{"compound": "orthorhombic ZrSi2", "space_group": "No. 63", "system": "La in solid solution, chemical potentials bounded by the elemental phases or spontaneous vacancy formation, competing compounds not considered", "method": "RPBE on r2SCAN geometries", "remark": "the same calculation in r2SCAN missed its lab check", "equilibrium activation energy of diffusion by Si vacancies, from its most stable site (Zr-rich) [eV]": 0.65, "equilibrium activation energy of diffusion by Si vacancies, from its most stable site (Si-rich) [eV]": 3.97}
{"compound": "cubic NiSi2", "space_group": "No. 225", "system": "Ga in solid solution, chemical potentials bounded by the elemental phases or spontaneous vacancy formation, competing compounds not considered", "method": "optB86b-vdW on r2SCAN geometries", "remark": "the same calculation in r2SCAN missed its lab check; this route is in doubt", "equilibrium activation energy of diffusion by Si vacancies, from its most stable site (Ni-rich) [eV]": 1.32, "equilibrium activation energy of diffusion by Si vacancies, from its most stable site (Si-rich) [eV]": 1.81}